DFT results

Task: estimate the B3LYP-D4/C-PCM with no outer waters result for aqueous [Ge(C6H4NO2)(OH)4]⁻ (octahedral, singlet, ligand bound by 1 carboxyl O and 1 ring N; ligand, in any protonation state: picolinate).
Answer: bond length from Ge to the ligand's carboxyl O 2.043 Å, bond length from Ge to the ligand's ring N 2.121 Å, shortest bond length from Ge to hydroxide 1.860 Å and longest bond length from Ge to hydroxide 1.874 Å

Task: estimate the B3LYP-D4/C-PCM with no outer waters result for aqueous [Ge(C2H3O2)2(OH)4]²⁻ (octahedral, singlet, ligand bound by 2 carboxyl O; ligand, in any protonation state: acetate).
Answer: bond length from Ge to the ligand's carboxyl O 2.099 Å, shortest bond length from Ge to hydroxide 1.844 Å and longest bond length from Ge to hydroxide 1.871 Å